According to DFT-HSE06, a near-interface N-Ga3 dangling bond for Al₂SiO₅ on GaN(0001) (1.0 Å into the GaN from interface 2, the N face, (000-1), of GaN against Al2SiO5, total charge 0, reaction: N-H + H′2 → N-H′ + HH′) (remark: one path at one site in one model; not checked against measurements) has a reactant-state energy measured from the neutral passivated site and a gas-phase H₂ molecule at infinite separation of 0.20 eV, a saddle-point energy measured from the neutral passivated site and a gas-phase H₂ molecule at infinite separation of 2.39 eV and an energy of the reaction end point, taking the isolated charge-neutral passivated site plus H₂(g) as zero of 0.20 eV.
According to r2SCAN + T-matrix and Boltzmann transport, Fe on Zr's site in monoclinic ZrO2 (P21/c) (charge -1, 5 unpaired electrons, no free-carrier scattering, 1e20 defects/cm³) (remark: this method missed its lab check on dopants that give free carriers; leaves out scattering by the defect's spin or reorientation; the host's anharmonic force constants fit less well than usual) has an average phonon-defect scattering rate at 1.5 THz due to the mass difference only of 0.074 ns⁻¹, an average phonon-defect scattering rate at 2 THz due to the mass difference only of 0.23 ns⁻¹, an average phonon-defect scattering rate at 3 THz due to the mass difference only of 1.5 ns⁻¹, an average phonon-defect scattering rate at 4 THz due to the mass difference only of 5.1 ns⁻¹, an average phonon-defect scattering rate at 6 THz due to the mass difference only of 21 ns⁻¹ and an average phonon-defect scattering rate at 8 THz due to the mass difference only of 23 ns⁻¹.
According to DFT-r2SCAN, an O atom (bonded to 1 Ga and 3 Zn; 2.89 Å from the defect) at an O vacancy holding two H (charge +2; as one H on metal and a hydroxyl; the missing O was bonded to 4 Zn; nearest metals Zn at 1.8 Å, Zn at 1.9 Å, Zn at 2.1 Å, Zn at 2.4 Å and Zn at 3.4 Å) in amorphous ternary oxide containing gallium and zinc in a mole ratio of 1 to 2 (remark: not checked against measurements; a learned potential made the glass; without the cell's charged background, about 0.2 eV higher per unit of positive charge; with the core hole its sign may differ) has an O 1s XPS binding energy shift (initial-state approximation) referenced to the mean of all O sites in the defect-free film of 0.20 eV and a ΔEB(O 1s, initial state) with respect to the same site in the defect-free cell of -0.25 eV.
According to PBEsol on HSE06 geometries, a pair made of sulfur replacing nitrogen and a gallium-site vacancy in wurtzite gallium nitride (charge -1, spin 1/2, about C1 symmetry, nucleus: S with 3 Ga at 2.24 to 2.27 Å, part of the defect, 3.08 Å from the atom with the most spin) has a ³³S NQCC of 7.34 MHz and a ∫(ρ↑ − ρ↓) dV over the atom's Voronoi cell of 0.015 electrons.